Computed values

Q: What does r2SCAN+rVV10 with dielectric-dependent hybrid r2SCAN band edges give for the AgInSe2(103) (I-42d)/AgAlSe2(103) (I-42d) heterojunction (remark: not checked against measurements)?
A: The barrier height for holes going from the film to the substrate is 0.47 eV and the barrier height for electrons going from the substrate to the film is -1.27 eV.

Task: estimate the r2SCAN+rVV10 result for the ThN(100) (Fm-3m)/SnO(001) (P4/nmm) interface.
Answer: minimum atom–atom distance between film and substrate 3.42 Å and interfacial dipole -1.54 eV

Task: estimate the r2SCAN+rVV10 with HSE06 band edges result for the BN(110) (F-43m)/SrN2O6(110) (Pa-3) heterojunction.
Answer: barrier height for holes going from the film to the substrate 2.70 eV and barrier height for electrons going from the substrate to the film 2.71 eV

Task: estimate the DFT-r2SCAN result for substitutional Nb on the Ti site at the C49-TiSi2(010)/Si0.5Ge0.5(001) interface (0.81×10¹⁴ per cm²) (remark: an idealized interface; this method failed its lab check).
Answer: segregation energy from bulk C49-TiSi2 -0.33 eV and Δφ_Bn, doped minus clean interface 0.01 eV

Q: What does r2SCAN with HSE06 band edges give for the Ru–InAlAs2(110) interface (remark: this method failed a lab check: a barrier's change between two contacts on one III–V crystal; this method failed a lab check: a barrier's change between two nitrides or other such compounds on Si or Ge)?
A: The electron injection barrier is 0.20 eV and the hole injection barrier is 1.16 eV.

Q: What does DFT-r2SCAN give for the ZrO2/crystalline MoNi interface, with 4.5 O/nm² at the interface (remark: a learned potential made the glass; this method failed its lab check)?
A: The metal gate effective work function is 4.407 eV.

Q: What does r2SCAN+rVV10 give for Bi(0001) on V2C(110) (ζ-Fe2N structure)?
A: The work of separation (WoS) is 2.00 J/m², the work of adhesion W_ad (at most 2γ_metal) is 0.62 J/m², the equilibrium contact angle is 0 degrees and the film–substrate separation is 1.75 Å.

Q: What does r2SCAN+rVV10 with HSE06 band edges give for the AlNbO4(110) (C2/m)/CsF(110) (Fm-3m) heterojunction?
A: The barrier height for holes going from the film to the substrate is 1.88 eV and the barrier height for electrons going from the substrate to the film is -0.35 eV.

Task: estimate the r2SCAN+rVV10 result for the NbSe2(0001) (P6_3/mmc)/HfGeO4(112) (I4_1/a) interface (remark: this method failed a lab check: work of separation).
Answer: work of interfacial separation 0.45 J/m²

Task: estimate the DFT-HSE06 result for the CdSnP2(110) (I-42d)/GaAs(110) (F-43m) heterojunction (remark: not checked against measurements).
Answer: barrier height for holes going from the film to the substrate -0.31 eV and barrier height for electrons going from the substrate to the film -0.45 eV

Q: What does r2SCAN+rVV10 give for the ZnRh2O4(110) (Fd-3m)/HfO2(100) (P4_2/nmc) interface?
A: The work of interfacial separation is 2.66 J/m², the minimum atom–atom distance between film and substrate is 1.94 Å and the interfacial dipole is 0.98 eV.

Q: What does r2SCAN+rVV10 give for Fd-3m PrMg2(111) on R-3m La2GeI2(0001)?
A: The minimum atom–atom distance between film and substrate is 3.18 Å and the interfacial dipole is -1.08 eV.